GeRuS (space group Pmn21) was studied in r²SCAN, where its specific heat at constant volume at 298 K equals 0.320 J/g·K.

Within r²SCAN, InHfSbO6 (space group P-31c) (at T = 600 K) is found to have a phonon frequency at 50% of cumulative κ_lat (grain size 100 nm) of 77 cm-1 and a phonon frequency at 90% of cumulative κ_lat (grain size 100 nm) of 289 cm-1.